| formula | symmetry | method | result |
|---|---|---|---|
| PtBaSi3 | I4mm | r²SCAN | bulk modulus K 96 GPa |
| Ga4Ni6Y | P-6m2 | r²SCAN | spectral width of the indefinite-permittivity range 0.00 eV; absorptive part ε2 of the interband dielectric function averaged from 800 to 2500 nm 41 |
| Fe4VHf3 | P4/mmm | r²SCAN | magnetic moment per atom 0.28 μ_B/atom |
| ZrTeS | C2/m | r²SCAN+rVV10 | heat of formation -1.42 eV/atom |
| K3Ag3CdBr8 | R-3m | r²SCAN+rVV10 | heat of formation -1.15 eV/atom |
| Al3Au2Ba | C2/m | r²SCAN | mean Bader charge on barium atoms 1.30 e; mean Bader charge on gold atoms -2.62 e; mean Bader charge on aluminum atoms 1.31 e |
| CsGaSbH | P3m1 | r²SCAN+rVV10 | average volume per atom 27.8 Å^3/atom |
| PdRhCa2N | P4/mmm | r²SCAN | lightness (L*) 82; colour parameter a* 1; b* value 8; chroma C* 8 |